We ran r2SCAN on HfZr2SiC4 (space group P3m1, #156) (at 2.5 GPa) and found that its electron effective mass m* is 0.54 m_0.